DFT results

compound, space group, case, functional, remark, ZPE-uncorrected E_bind(Cl_i–vacancy) with attraction taken as positive [eV], "Cl–vacancy binding energy (relative to interstitial Cl, positive for attraction, with r2SCAN ZPE correction) [eV]"
NbAl3, I4/mmm, "Cl trapped at a vacancy of Nb, Cl next to 8 Al", RPBE on rescaled r2SCAN geometries, not checked against measurements, 4.43, 4.45
MoSi₂ (moly disilicide), I4/mmm, "chlorine trapped by the molybdenum vacancy, Cl adjacent to 5 Si", RPBE on rescaled r2SCAN geometries, not checked against measurements, 5.32, 5.34
RuTi, Pm3̄m, "chlorine trapped by the titanium vacancy, Cl coordination: 8 Ru + 5 Ti", PBEsol on rescaled r2SCAN geometries, not checked against measurements, 4.16, 4.20